{"compound": "MgAl2GeO6", "space_group": "#15", "system": "Ag_Mg defect, 1 out of 4", "method": "DD-r²SCANH", "theoretical energy of the lowest unoccupied state relative to the highest occupied state [eV]": 3.537, "total spin magnetic moment of the cell [μ_B]": 1, "maximum local spin moment [μ_B]": 0.588}
{"compound": "ordered Hg0.75Cd0.25Te", "space_group": "#7", "method": "Stillinger-Weber (force field)", "incompressibility [GPa]": 42}
{"compound": "Gd3Au3Bi4", "space_group": "#220", "system": "Sb_Bi defect, 1 out of 16", "method": "r2SCAN", "total spin magnetic moment of the cell [μ_B]": 84, "maximum local spin moment [μ_B]": 7.076}
{"compound": "ZrAuGa2", "space_group": "#123", "system": "Cd_Ga defect, 1 out of 16", "method": "PET-OMAD-S (machine-learned potential)", "substitution energy E_sub [eV]": 0.71}
{"compound": "AgS2", "space_group": "#69", "system": "Hg_Ag defect, 1 out of 10", "method": "SevenNet-l3i5 (machine-learned potential)", "remark": "doubtful: it includes the strain energy of another functional's geometry", "substitution energy E_sub [eV]": 0.11}
{"compound": "La4Te7", "space_group": "#35", "system": "Br_Te defect (5-fold site), 1 out of 21", "method": "BEEF-vdW", "remark": "doubtful: it includes the strain energy of another functional's geometry", "substitution energy E_sub [eV]": -0.56}
{"compound": "Al3B4N6As", "space_group": "#160", "method": "MACE-MPA-0 (machine-learned potential)", "incompressibility [GPa]": 217}
{"compound": "PtAl4Si", "space_group": "#166", "system": "(10-10) surface plane, 3.7 Å thick film", "method": "r2SCAN", "mean NN distance [angstrom]": 2.462, "separation of the film's two opposite outermost atomic planes [angstrom]": 2.798, "shortest nearest-neighbor distance [angstrom]": 2.397}
{"compound": "Rb2KV3Cl18", "space_group": "#44", "method": "r2SCAN", "remark": "doubtful", "hole effective mass (harmonic mean over directions) [m₀]": 1.647}
{"compound": "SrO2", "space_group": "Cmcm", "method": "PBEsol", "lattice parameter a [angstrom]": 5.158, "b-axis lattice constant [angstrom]": 8.150, "cell length c [angstrom]": 4.859}
{"compound": "Y3Ir", "space_group": "Pnma", "system": "(010) surface, 9.2 Å film", "method": "optPBE-vdW", "work function [eV]": 3.05}
{"compound": "V7Rh", "space_group": "#139", "method": "PBEsol", "remark": "without LO-TO splitting", "ω_max(Γ) [1/cm]": 316}